Simulation summary

Hf2VN3 (space group P21/m) by PET-OMat-S (machine-learned potential) -> speed of sound (shear waves, polycrystal) 3.412 km/s, elastic Debye temperature θD 510.3 K
cuprous sulfide (space group Pn-3m) by r²SCAN (remark: doubtful) -> speed of sound (shear waves, polycrystal) 0.635 km/s, elastic Debye temperature θD 80.01 K [measured: Cu2S (α, orthorhombic): Debye temperature 300 K]
inverse spinel cadmium orthostannate (space group Imma) by r²SCAN -> speed of sound (shear waves, polycrystal) 2.458 km/s, elastic Debye temperature θD 341.2 K
Zn4HgTe5 (space group Imm2) by GGA-PBE -> speed of sound (shear waves, polycrystal) 1.843 km/s, elastic Debye temperature θD 195.2 K
yttrium monophosphide (space group F-43m) by GGA-PBEsol -> speed of sound (shear waves, polycrystal) 1.395 km/s, elastic Debye temperature θD 152.1 K
BaO6PbSnTi (space group Aem2) by SevenNet-l3i5 (machine-learned potential) -> speed of sound (shear waves, polycrystal) 2.211 km/s, elastic Debye temperature θD 292.2 K
zirconium(IV) selenide (space group Pca21) by r2SCAN+D3(BJ) -> speed of sound (shear waves, polycrystal) 2.490 km/s, elastic Debye temperature θD 291.4 K
TiCrN2 (space group Fd-3m) by PET-OMat-S (machine-learned potential) -> speed of sound (shear waves, polycrystal) 4.375 km/s, elastic Debye temperature θD 694.8 K
lead scandium tantalum oxide (space group Amm2) by GGA-PBEsol -> speed of sound (shear waves, polycrystal) 2.426 km/s, elastic Debye temperature θD 338.2 K
Tl2Ga2SeTe3 (space group Cmcm) by PET-OMAD-S (machine-learned potential) -> speed of sound (shear waves, polycrystal) 1.442 km/s, elastic Debye temperature θD 156.1 K
zinc-blende magnesium selenide by r²SCAN -> speed of sound (shear waves, polycrystal) 2.345 km/s, elastic Debye temperature θD 264.1 K
CaZn3O4 (space group Pmm2) by MACE-MPA-0+D3(BJ) (machine-learned potential) -> speed of sound (shear waves, polycrystal) 2.357 km/s, elastic Debye temperature θD 335.1 K
ordered Mg0.375Hg0.375Zn0.25Se (space group Cmm2) by GGA-PBEsol -> speed of sound (shear waves, polycrystal) 1.731 km/s, elastic Debye temperature θD 195.4 K
ordered In0.5Al0.5P0.5Sb0.5 (space group Pmm2) by GGA-PBEsol -> speed of sound (shear waves, polycrystal) 2.545 km/s, elastic Debye temperature θD 281.8 K
Al4PAs3 (space group Pmm2) by LAK -> speed of sound (shear waves, polycrystal) 3.889 km/s, elastic Debye temperature θD 452.5 K
alpha′-Ag3In (space group Pm-3m) by GGA-PBE -> speed of sound (shear waves, polycrystal) 1.480 km/s, elastic Debye temperature θD 186.3 K
2H-aluminium phosphide by DFT-LDA -> speed of sound (shear waves, polycrystal) 4.358 km/s, elastic Debye temperature θD 532.1 K [measured: AlP (F-43m): Debye temperature 687 K (300 K)]
ordered Si0.5Sn0.5 (space group P63/mmc) by DFT-LDA -> speed of sound (shear waves, polycrystal) 2.106 km/s, elastic Debye temperature θD 253.1 K
WZ gallium(III) arsenide by Tersoff (force field) -> speed of sound (shear waves, polycrystal) 2.715 km/s, elastic Debye temperature θD 318.4 K [measured: GaAs (F-43m): transverse speed of sound 3.35 km/s (300 K); GaAs (zincblende, F-43m): Debye temperature 344 K (300 K)]
intermetallic TaW (space group Cmmm) by r²SCAN -> speed of sound (shear waves, polycrystal) 1.976 km/s, elastic Debye temperature θD 259.2 K
ordered AlP0.5As0.5 (space group R3m) by PBE+D3 -> speed of sound (shear waves, polycrystal) 3.832 km/s, elastic Debye temperature θD 453.2 K
CN3V4 (space group Pm-3m), in the unit cell of Ti4CN3 by GGA-PBE -> speed of sound (shear waves, polycrystal) 4.797 km/s, elastic Debye temperature θD 740.5 K, electron spin polarization in an energy window around EF 2.34 %
strontium zirconium tin oxide (Sr3ZrSn2O9) (space group Pmm2) by r²SCAN (remark: doubtful) -> speed of sound (shear waves, polycrystal) 4.096 km/s, elastic Debye temperature θD 565.8 K
wurtzite InP (space group P63mc) by PET-OMAD-S (machine-learned potential) -> speed of sound (shear waves, polycrystal) 2.506 km/s, elastic Debye temperature θD 283.3 K [measured: InP (zincblende, F-43m): transverse speed of sound 3.103 km/s (300 K, one of two shear modes), Debye temperature 321 K (0 K)]